First-principles data

dinickel boride (I4/mcm) | DFT-LDA | density of states N(E) averaged over approximately E_F ± 0.2 eV: 0.602 states/eV per atom
rock-salt HfC (Fm-3m) | LDA (VWN) | density of states N(E) averaged over approximately E_F ± 0.2 eV: 0.145 states/eV per atom
ordered Co2Hf0.5Zr0.5Si2 (C2/m), (010) facet, 5.5 Å film | WC (remark: doubtful: it includes the strain energy of another functional's geometry) | γ_surf: 2.94 J m-2
AsIn2N (R3m), O_N center, under -2% of biaxial strain in the (0001) plane (on the ordered crystal's own axes), 1 in 7 | r2SCAN meta-GGA | density of states N(E) averaged over approximately E_F ± 0.4 eV: 0.181 states/eV per atom
β-Si3N4 (P63/m), (0001) surface, 7.3 Å film | WC | electron affinity: 3.95 eV; vs observed: Si3N4 (amorphous): electron affinity 2.1 eV
zinc blende Si0.5Ge0.5, (110) facet, 15.7 Å film, hydrogen-capped | DFT (PBEsol) | electron affinity: 3.62 eV
Ag2CuSn intermetallic (P21/m), (010) facet, 4.6 Å film | RPBE (remark: doubtful) | density of states N(E) averaged over approximately E_F ± 0.2 eV: 0.494 states/eV per atom
zinc blende indium(III) phosphide (F-43m) | HSE06 hybrid DFT | calculated energy band gap: 1.61 eV; vs observed: band gap 1.35 eV (sphalerite, at Γ)
titanium chromium carbide (TiCrC2) (R-3m) | r2SCAN meta-GGA | V/N: 9.1 Å³ per atom
ordered MgSn0.5Si0.5N2 (I-4) | MACE-MPA-0 (machine-learned potential) | elastic constant C44: 113.9 GPa
ordered In0.4Ga0.4Al0.2P (Imm2), (010) facet, 6.0 Å film | DFT-LDA | calculated energy band gap: 0.16 eV
TiMoCoAu intermetallic (P4mm) | DFT (PBE) | lattice parameter a: 3.167 Å | c lattice constant: 5.989 Å | density ρ: 11.05 g/cm^3 | mean NN distance: 2.625 Å | minimum interatomic distance: 2.517 Å
Zr2SnGeO8 (Immm) | DFT (PBEsol) | V/N: 11.8 Å³ per atom
GeMg4O8Zr (I-4) | MACE-MPA-0+D3(BJ) (machine-learned potential) | E_form: -2.75 eV/atom
hafnium niobium vanadium carbide (HfNb2VC4) (R3m), neutral v_C center (next to 3 Hf and 3 Nb), 32-atom cell, from the pure elements | r2SCAN+SOC (remark: doubtful: it includes the strain energy of another functional's geometry) | formation energy E_f: 1.18 eV
Co3NiAl4 (Im-3m) | DFT (PBEsol) | density ρ: 6.256 g/cm^3 | mean NN distance: 2.455 Å | lattice parameter a: 5.670 Å | average nearest-neighbor distance around Co (CN = 8): 2.455 Å | average nearest-neighbor distance around Ni (CN = 8): 2.455 Å
titanium niobium boride (TiNbB4) (P-3m1), neutral Nb_Ti center, 54-atom cell, from the pure elements | DFT-LDA (remark: doubtful: it includes the strain energy of another functional's geometry) | formation energy E_f: 1.16 eV
NbCo2Al intermetallic (P4/mmm) | PET-OMat-S (machine-learned potential) | V/N: 12.9 Å³ per atom
ordered Cd0.6Zn0.4S0.6Te0.3Se0.1 (P1) | DFT (PBE) (remark: doubtful: it includes the strain energy of another functional's geometry) | E_mix (ref. Cd3Zn2S3Se2 and Cd3Zn2S3Te2, both Cm): 0.770 meV atom⁻¹
hafnium zirconium nitride (Hf5ZrN6) (P2/m), Cl_N center (site 2 of 4), 1 in 12 | RPBE (remark: doubtful: it includes the strain energy of another functional's geometry) | ΔE_sub: 5.23 eV
Mo2S2Se4W (Cm) | HSE06@PBE | calculated energy band gap: 1.26 eV
Pt3PdGeSi3 (Pm), neutral Pt vacancy (next to 1 Ge, 2 Pd, 2 Pt and 5 Si), 32-atom cell, from the pure elements | PET-OMat-S (machine-learned potential) | formation energy E_f: 2.16 eV
WSnS4 (Imma) | r2SCAN+D3(BJ) | density of states N(E) averaged over approximately E_F ± 0.4 eV: 0.363 states/eV per atom
ilmenite LN, (11-20) facet, 5.2 Å film | HSE06@PBE | E_vac − E_VBM: 8.30 eV